First-principles data

In the lab, unstrained C (diamond, Fd-3m) shows a band gap of 5.47 eV (300 K).
Q: What does DD-RSH-CAM give for diamond (C) ([110] axis strained uniaxially by -1.5%)?
A: The calculated band-gap energy is 5.54 eV.